Formula & Case & Theory & Remark & Initial-state Al 2p binding-energy shift (relative to the mean line 3 to 5.5 Å from the metal in the amorphous Al2O3) [eV] \\
\hline
pair of Mo(110) electrodes separated by amorphous Al$_{2}$O$_{3}$ & model's only Al atom bonded to four O and two Mo in the amorphous Al2O3 in a stack & PBEsol on r²SCAN geometries & atoms' shifts narrowly missed their lab check; one small model of the interface; the stack has a lower, rebuilt form; the shift's zero is unsure by a few tenths of an eV; the frozen core made Al's shifts 12% off in test molecules & -0.06 \\